Calculated properties

PBE+D3(BJ) run on CuInSn [I4mm] finished: formation energy = 0.09 eV per atom
PET-OMat-S (machine-learned potential) run on Ta3W3Al2C4 [P-3m1] finished: elastic constant C44 = 147.7 GPa
DFT-PBEsol run on HfTiO4 (hafnium titanate) [P21], -1% uniaxial strain along [100] (remark: doubtful) finished: hole mass (harmonic mean over directions) = 3.200 m_e
LAK run on LaLuAl2O6 [R32] finished: formation energy = -3.59 eV per atom
DFT-PBE run on FeP (iron(III) phosphide) [Pnma], on the lattice of FeAs finished: largest spin moment on one atom = 1.288 μB [experimental value: unstrained FeP (Pnma): ordered moment = 0.46 μB (for Fe, 4.2 K, Fe I site)]
PBE+D3(BJ) run on Al4Se3S [P3m1] finished: bulk modulus = 31 GPa
PBE+D3(BJ) run on AgBiNF [P3m1] finished: volume = 18.3 Å³ per atom
DFT-PBE run on KHgBr3 [R3c] finished: calculated band gap = 0.41 eV